Simulation summary

4H-SiC, B at an interstitial site (B_i), 4H polytype, charge +2, spin 1/2, about C3v symmetry, nucleus: C with 4 Si at 1.87 to 1.90 Å, 4.49 Å from the atom with the most spin, mean of 3 alike; r2SCAN on HSE06 geometries (remark: in a test radical the isotropic part was over 25% off the all-electron value); isotropic HFCC for ¹³C 11.4 MHz; anisotropic ¹³C HFC A_aniso (A∥ = A_iso + 2A_aniso) 1.06 MHz